Q: What does r²SCAN+rVV10 give for wurtzite-type GaN with calcium substituted on 12.5% and germanium on 12.5% of the cation sites (single-domain, fully relaxed Ga36Ca6Ge6N48 supercell, one special quasi-random structure) (remark: this method missed its lab check)?
A: The piezoelectric constant d33 is 4.1 pm/V, the piezoelectric constant d31 is -1.9 pm/V, the piezoelectric constant d15 is -4.2 pm/V and the piezoelectric constant d33,f of a clamped film (along c) is 2.83 pm/V.

Q: What does DFT-LDA give for lanthanum- and yttrium-doped Pca2_1 Hf0.5Zr0.5O2 with the two dopants on 6.25% and 6.25% of the cation sites respectively and 3.12% of the O sites vacant for charge compensation (zero stress, single Hf14Zr14La2Y2O62 SQS, single domain, axis 1 ∥ long axis, axis 3 ∥ P (fluorite reference)) (remark: not checked against measurements)?
A: The piezoelectric constant d33 is -2.8 pm/V, the piezoelectric constant d31 is 1.9 pm/V, the piezoelectric constant d32 is -2.3 pm/V, the piezoelectric constant d15 is 3.6 pm/V, the piezoelectric constant d24 is 12.1 pm/V and the piezoelectric constant d33,f of a clamped film (along c) is -2.91 pm/V.

Q: What does r²SCAN give for gadolinium- and silicon-doped Pca2_1 Hf0.5Zr0.5O2 with the two dopants on 6.25% and 3.12% of the cation sites respectively and 1.56% of the O sites vacant for charge compensation (zero stress, single Zr15Hf14Gd2SiO63 SQS, single domain, axis 1 ∥ long axis, axis 3 ∥ P (fluorite reference)) (remark: not checked against measurements)?
A: The piezoelectric constant d33 is -0.3 pm/V, the piezoelectric constant d31 is -1.9 pm/V, the piezoelectric constant d32 is -1.8 pm/V, the piezoelectric constant d15 is 1.2 pm/V, the piezoelectric constant d24 is 12.4 pm/V and the piezoelectric constant d33,f of a clamped film (along c) is -1.43 pm/V.

Q: What does r²SCAN give for wurtzite ZnO with Na on 8.33% of the cation sites and compensating vacancies on 4.17% of the O sites (stress-free, one quasi-random Zn44Na4O46 cell, single domain) (remark: the same calculation in r2SCAN+rVV10 missed its lab check)?
A: The piezoelectric constant d33 is 12.8 pm/V, the piezoelectric constant d31 is -6.3 pm/V, the piezoelectric constant d15 is -14.3 pm/V and the piezoelectric constant d33,f of a clamped film (along c) is 6.52 pm/V.